Crystal  Symmetry  System  Theory  Remark  Result  measured
ordered PbMo0.5W0.5O4  I-4  -  GGA-PBE  -  hole mass (harmonic mean over directions) 1.583 m_e; highest zone-centre vibration of the computed cell 892.0 cm⁻¹; energy of mixing from PbWO4 and PbMoO4 in the I41/a structure 0.253 meV/atom  -
STe2Zn3  I-4m2  -  GLLB-SC  -  hole mass (harmonic mean over directions) 0.246 m_e  -
ordered Mg0.2Cd0.2Zn0.6O  Cm  -  GGA-PBE  doubtful  hole mass (harmonic mean over directions) 0.494 m_e  -
NbO10V3  Amm2  -  SCAN  doubtful  hole mass (harmonic mean over directions) 1.968 m_e  -
BrCu3I2  Imm2  -  PW91  -  hole mass (harmonic mean over directions) 0.407 m_e  -
ordered Ta0.75Nb0.25AsO5  Pm  -  GGA-PBE  doubtful  hole mass (harmonic mean over directions) 2.154 m_e  -
Ge3Pb5Se8  -  2D sheet  PBEsol+SOC  -  hole mass (harmonic mean over directions) 0.281 m_e  -
MgCdZnO3  P3m1  -  GGA-PBEsol  doubtful  hole mass (harmonic mean over directions) 1.076 m_e  -
ordered Sn3Mg0.5Zn0.5O4  -  2D sheet  r2SCAN meta-GGA  -  hole mass (harmonic mean over directions) 8.255 m_e  -
ordered ZrBr3.5Cl0.5  P1  -  TPSS  doubtful  hole mass (harmonic mean over directions) 1.411 m_e  -
Mg2CdZn3O6  R3  -  GGA-PBEsol  doubtful  hole mass (harmonic mean over directions) 0.629 m_e  -
ordered MgZnSn0.5Si0.5O4  Imm2  -  vdW-DF-cx  doubtful  hole mass (harmonic mean over directions) 1.368 m_e  -
AlNbAs2Br2  Pm  -  optB88-vdW  -  hole mass (harmonic mean over directions) 0.702 m_e  -
Al6Sb5P  Cm  -  GGA-PBE  -  hole mass (harmonic mean over directions) 0.196 m_e; shear modulus (Hill average) 31.00 GPa; Young's modulus (Hill average) 77.95 GPa; highest zone-centre vibration of the computed cell 368.6 cm⁻¹; energy of mixing from AlP and AlSb in the F-43m structure 26.71 meV/atom; Poisson's ratio (Hill average) 0.257  -
Sb6SSe2Te6  Cm  sheet, 1 layer  PBE+D3(BJ)  -  hole mass (harmonic mean over directions) 0.311 m_e  -
ordered Hg0.25Mg0.625Zn0.125S0.5Te0.5  P1  -  TPSS  doubtful  hole mass (harmonic mean over directions) 0.330 m_e  -
ordered BiBr0.5I2.5  Cm  -  PBEsol+D3(BJ)  -  hole mass (harmonic mean over directions) 1.188 m_e  -
alpha-GeS  -  2D sheet, 4L  DFT-LDA  doubtful  hole mass (harmonic mean over directions) 0.370 m_e  -
C6GeSi2Sn3  Cm  -  PW91  -  hole mass (harmonic mean over directions) 0.363 m_e  -
MgO3Ti  C2/m  -  GGA-PBEsol  -  hole mass (harmonic mean over directions) 2.157 m_e; shear modulus (Hill average) 68.26 GPa; Young's modulus (Hill average) 179.2 GPa; Poisson's ratio (Hill average) 0.312; longitudinal speed of sound in a polycrystal 8.079 km/s  MgO3Ti (ilmenite structure, R-3): longitudinal speed of sound = 8.38 km/s (polycrystal)
ordered W0.5Mo0.5S1.5Se0.5  Pm  -  optB86b-vdW  -  hole mass (harmonic mean over directions) 0.739 m_e  -
ordered Mg0.5Zn0.5F2  Cmmm  -  LDA+U  -  hole mass (harmonic mean over directions) 3.140 m_e  -
MoSSe  Imm2  -  SCAN  -  hole mass (harmonic mean over directions) 0.789 m_e  -
BiI6Sb  R3  2D sheet, 2L  revPBE+D3  -  hole mass (harmonic mean over directions) 2.707 m_e  -